Computed values

Si(100)-2×1 fully covered by Br-Si-Si-Br dimers, recoil ejection of Si from the surface, kick along the outward normal to Si, 4 Si-Si bonds to the surface, 3.31 Å below the highest atom, 1.18 nm² cell at 0 K, one trajectory at 17.93 eV recoil
functional: r²SCAN molecular dynamics
force pulling the Si back (at 4.92 fs): 5.08 eV/Å
force pulling the Si back (at 10.21 fs): 4.50 eV/Å
force pulling the Si back (at 14.98 fs): 2.71 eV/Å
force pulling the Si back (at 21.01 fs): 4.14 eV/Å
force pulling the Si back (at 27.65 fs): 6.36 eV/Å
force pulling the Si back (at 35.64 fs): 4.82 eV/Å

bare NiSi(010), in the setting Pnma, whose b is the shortest axis, recoil ejection of Si from the surface, kick 25° from the outward normal at a random open azimuth to the Si atom, which has 4 Si-Ni and 1 Si-Si bonds to the surface and lies 0.01 Å below the highest atom, 1.13 nm² cell at 0 K, one trajectory after a recoil of 9.137 eV
functional: r²SCAN molecular dynamics
force pulling the Si back (at 71.06 fs): 1.03 eV/Å
force pulling the Si back (at 90.51 fs): 0.54 eV/Å
force pulling the Si back (at 113 fs): 0.23 eV/Å